HfTi6In5 (No. 71)
functional: DFT-r2SCAN
mean atomic volume: 19 Å³/atom